Task: estimate the optB88-vdW//rev-vdW-DF2 result for CH3CHC adsorbed on Si-terminated ZrSi2(021) (axes c < a < b) (remark: the same calculation in rev-vdW-DF2 missed its lab check).
Answer: ΔE_form (ref. CH4(g) and H2(g)) 2.57 eV

Q: What does transition-state theory on HSE06-D3(BJ)//r²SCAN+rVV10 give for butylphosphonic acid adsorbed on amorphous MoO3 with 4.1 OH per nm² (a model of molybdenum's native oxide) (1.46 nm² cell, gas at 10 Pa) (remark: not checked against measurements; one patch of a glass that a learned potential made)?
A: The log₁₀ of the equilibrium fractional surface coverage of the undissociated molecule at 250 °C, reactions excluded is -0.4.

Task: estimate the PBEsol on HSE06 geometries result for a vacancy of Si next to interstitial O in β-Si3N4 [P63/m] (charge +3, spin 1/2, about C1 symmetry, nucleus: Si with 4 N at 1.71 to 1.77 Å, 2.68 Å from the atom with the most spin).
Answer: site spin magnetisation (Voronoi-cell integration) 0.019 electrons

Q: What does r²SCAN+rVV10 give for fluorinated m-ZrO2(001), with 7.5 bridging F per nm², after adsorbing 5.6 HF per nm² (simulation cell with a 1.07 nm² cross-section parallel to the surface) (remark: a rebuilt layer, which a real surface needn't reach)?
A: The initial mean Bader charge of surface O later bonded to 1 added H is -1.19 e, the Q_Bader (mean, after modification) of surface O bonded to 1 added H is -1.25 e, the average backbond length to Zr before the modification for surface O bound to 1 of the added H (intact backbonds only) is 1.951 Å and the mean interatomic distance along intact O–Zr back bonds in the modified surface, for surface O binding 1 added H is 2.105 Å.

Q: What does scalar-relativistic ωB97M-V give for the Fe–Au pair (neutral atoms, isolated) (lowest electronic state found, classical scattering, repulsive part of the potential, vs. center-of-mass energy) (remark: not checked against measurements)?
A: The cross section for momentum transfer at an energy of 100 eV is 4.41 Å², the cross section for momentum transfer at an energy of 300 eV is 2.79 Å², the cross section for momentum transfer at an energy of 1000 eV is 1.60 Å² and the cross section for momentum transfer at an energy of 3000 eV is 0.893 Å².

Task: estimate the r2SCAN result for dangling bond on a germanium atom with two Ge and one O nearest neighbors, in the vicinity of the SiO2/Ge(001) interface (0.6 Å into the Ge from interface 1, total charge +1, reaction: Ge-H + H in a bond of the channel → bare Ge + H2) (remark: one path at one site in one model; an end point may not be fully relaxed; not checked against measurements).
Answer: EIS − [E(DB⁰) + E(H2, gas) + E(h⁺ at Ge VBM)] 0.18 eV and saddle-point energy measured from the separated neutral dangling bond, H2 in vacuum and a hole at the valence band maximum of germanium 0.86 eV

Q: What does RPBE//rev-vdW-DF2 give for the reaction IrCp(CO)2(g) + 5/2 N2H4(g) → Ir(s) + 5 HCN(g) + 2 CO(g) + 5 H2(g) (remark: this method missed its lab check, putting depositions too far uphill)?
A: The reaction energy without zero-point or thermal corrections is 5.71 eV, the free energy of reaction, ΔGr, at 200 °C and a partial pressure of 1 bar for each gas is -1.54 eV, the free energy of reaction, ΔGr, at 300 °C and a partial pressure of 1 bar for each gas is -2.74 eV and the free energy of reaction, ΔGr, at 400 °C and a partial pressure of 1 bar for each gas is -3.95 eV.

Q: What does PBEsol (partly with r²SCAN force constants) + T-matrix give for a substitutional hafnium impurity (Hf_{Ge}) in α-Ge (neutral, Hf relaxed off-center, resembling a vacancy-interstitial pair) (remark: not checked against measurements; rough, as its electronic state depends on the k-points; the host's gap nearly or wholly closes in this functional; rough, as an atom is too loosely held to be harmonic; sensitive to a small gap between the defect's levels)?
A: The phonon-scattering resonance frequency f_res is 0.63 THz.

Q: What does a mean-field microkinetic model on rev-vdW-DF2 (worse than guessing on published processes) give for thermal ALD of Ru on Ru(10-15) from Ru(CH2CHCHCH2)(PhEt), then CH3OH (doses: 10 Pa for 2 s then 100 Pa for 10 s, with 5 s purges, PhEt: ethylbenzene) (remark: this model missed its lab check; every site acts as a step edge in the model; the precursor already loosens a ligand as it lands; the model has no sink for the precursor's carbon, so any that stays limits growth; no growth of Ru, with solid C favoured; that may be false, as this functional puts deposition too far uphill)?
A: The net Ru GPC at 100 °C is 0.00 atoms/nm², the net Ru GPC at 200 °C is 0.00 atoms/nm², the net Ru GPC at 300 °C is 0.00 atoms/nm² and the net Ru GPC at 400 °C is 0.00 atoms/nm².

Q: What does ωB97M-V//ωB97X-D3(BJ) give for the gas-phase dissociation WOF2 → WF2 + O (remark: not checked against measurements; a ground state's spin is unsure)?
A: The bond dissociation energy at 0 K is 7.22 eV.

Task: estimate the PBE0-D3(BJ)//ωB97X-D3(BJ) result for the gas-phase dissociation CoFCl2 → CoCl2 + F (remark: not checked against measurements).
Answer: bond dissociation energy at 0 K 2.85 eV

Task: estimate the HISS + transition-state theory with r²SCAN prefactors result for an O vacancy in amorphous Ga-Zn oxide (Ga:Zn = 1:1) (162-atom sample no. 1) (remark: a learned potential made the glass; not checked against measurements; the highest saddle's energy is only estimated).
Answer: log D (base 10, D in cm²/s) at 100 °C with EF pinned at the CBM and trapping in the 0 charge state -36.3, log D (base 10, D in cm²/s) at 200 °C with EF pinned at the CBM and trapping in the 0 charge state -28.9, log D (base 10, D in cm²/s) at 300 °C with EF pinned at the CBM and trapping in the 0 charge state -24.1 and log D (base 10, D in cm²/s) at 400 °C with EF pinned at the CBM and trapping in the 0 charge state -20.7

Task: estimate the r²SCAN+rVV10 result for the reaction Si-H + H2S → Si-SH + H2 of one molecule with one Si-H bond in hydrogenated amorphous SiCN with 39 atomic percent hydrogen (simulated as Si36N22C28H54) (attack at Si with 1 H, 1 N and 2 C nearest neighbors, breaking a typical 1.5 Å bond to H, itself attached to 1 Si) (remark: this method missed its lab check on reaction energies; the glass is a bond-switching model).
Answer: energy change on reaction (starting from the free gas and the empty glass, by-product lost to the gas phase, negative if energetically favoured) -0.62 eV

Q: What does HSE06 on r²SCAN+rVV10 geometries give for AlN:Ca (layered hexagonal, planarity enforced, Ca = 18.8% of cations, compensating V_N = 6.25% of N sites) (zero pressure, one Al39Ca9N45 SQS) (remark: this method missed its lab check)?
A: The calculated band gap (counting any defect levels) is 1.63 eV.

Q: What does detailed balance with unit sticking on r²SCAN+rVV10//rev-vdW-DF2 give for SiI2* on Mo(111) (remark: the same calculation in rev-vdW-DF2 missed its lab check on binding energies)?
A: The log10 of the rate constant for desorption in s⁻¹ at 200 °C is -30.5, the log10 of the rate constant for desorption in s⁻¹ at 300 °C is -22.2 and the log10 of the rate constant for desorption in s⁻¹ at 400 °C is -16.5.

Q: What does r²SCAN+rVV10//rev-vdW-DF2 give for an adlayer of CH3C on Si-terminated Mo5Si3(110) (1.01 nm² cell) (remark: not checked against measurements; at best metastable in rev-vdW-DF2; a forced packing, past saturation)?
A: The ΔEf per adsorbate at 10.9 nm^-2 vs. CH4(g) and H2(g), mean is 2.64 eV and the ΔEf per adsorbate at 11.9 nm^-2 vs. CH4(g) and H2(g), mean is 2.98 eV.

Task: estimate the RPBE result for Au2 cluster on Cu(111) (lowest-energy geometry found, no chemical reaction with the support) (remark: the same calculation in r2SCAN+rVV10 missed its lab check).
Answer: binding energy per atom relative to isolated adatoms (positive = bound) -0.03 eV, binding energy of one atom to the rest of the adsorbed cluster, relative to an isolated adatom (positive if bound) -0.05 eV, excess energy per atom relative to the bulk metal 0.03 eV and average binding energy per atom of the supported cluster, free-atom reference (positive = bound) 2.43 eV

Task: estimate the r2SCAN result for polar orthorhombic (Pca21) Hf0.5Zr0.5O2 with Ba on 3.12% of the cation sites and compensating vacancies on 1.56% of the O sites (biaxially strained (0%) (001) film, one Zr16Hf15BaO63 special quasi-random supercell, monodomain state, direction 1 the long axis and direction 3 the polar axis, with P measured from fluorite) (remark: not checked against measurements).
Answer: stiffness tensor element c44 88 GPa, stiffness tensor element c55 81 GPa and stiffness tensor element c66 115 GPa

Task: estimate the r2SCAN result for Ge (Fd-3m) doped with 1.85 at.% substitutional In (8.1×10²⁰ cm⁻³) (periodic array of neutral dopants, at the undoped r2SCAN lattice, conduction band edge taken at L) (remark: not checked against measurements).
Answer: SOC-induced change in E_VBM − EF (undoped host, rigid-band approximation, same hole concentration) 0.090 eV

Q: What does r²SCAN+rVV10 give for the etch step *ReF5 + *F → ReF6(g) (the Re is an adatom, and takes F from the terrace) on Re(0001) with 1.0 F per nm² on its terrace (1.05 nm² cell) (remark: not checked against measurements; the open-shell product is less sure)?
A: The energy of reaction with the products at infinite separation is 3.83 eV and the E_des(product) is 2.72 eV.

Task: estimate the r²SCAN+rVV10 result for H2S adsorbate on the (110) face of fluorinated rutile GeO2, 5.6 terminal F/nm² and 5.6 bridging F/nm² (associative (non-dissociative) adsorption at 0.93 nm⁻²).
Answer: net Bader charge of the adsorbate 0.12 e and vacuum level shift ΔE_vac due to adsorption -0.24 eV

Task: estimate the DD-r²SCAN result for tin substituting for hafnium (Sn_{Hf}) in baddeleyite-type HfO2 (lowest-energy configuration for each charge state) (remark: the supercell may bias an open shell's anisotropy; not checked against measurements).
Answer: strain derivative of the defect formation energy, dE_f/dε, for biaxial tension in the (001) plane, q = +1, EF at the VBM 14 meV/% and strain coefficient of the formation energy for uniaxial stress along [100], tension positive, charge state q = +1, EF = VBM 12 meV/%

Q: What does r²SCAN on HSE06 geometries give for a hydrogen–carbon defect pair (H_{i}–C_{i}) in c-Si (0 charge state, S = 1/2, symmetry close to C1)?
A: The combined contribution of all carbon atoms to the net spin magnetisation is 0.02 electrons, the combined contribution of all hydrogen atoms to the net spin magnetisation is 0.00 electrons and the combined contribution of all silicon atoms to the net spin magnetisation is 0.98 electrons.

Task: estimate the PBEsol result for polar orthorhombic (Pca21) Hf0.25Zr0.75O2 with Ge on 3.12% of the cation sites (σ = 0, Zr24Hf7GeO64 SQS (one configuration), monodomain, direction 1 = longest axis, direction 3 = +P defined from the fluorite structure) (remark: not checked against measurements).
Answer: piezoelectric stress constant e33 -1.58 C/m², piezoelectric stress constant e31 -1.82 C/m², piezoelectric stress constant e32 -1.76 C/m², piezoelectric stress constant e15 -0.31 C/m² and piezoelectric stress constant e24 0.82 C/m²